According to HSE06 on r2SCAN geometries, an O atom (bonded to 2 Ga and 1 Zn; to 1 In, 2 Ga and 1 Zn without the defect; 3.25 Å from the defect) at an O vacancy holding two H (charge +2; as one H on metal and a hydroxyl; the missing O was bonded to 2 Ga and 1 Zn; nearest metals Ga at 1.8 Å, Ga at 1.9 Å, Zn at 2.5 Å, Zn at 3.9 Å and Ga at 3.9 Å) in amorphous InGaZnO4 (remark: such values missed their lab check; a learned potential made the glass) has a quadrupole coupling C_Q of ¹⁷O of 3.84 MHz.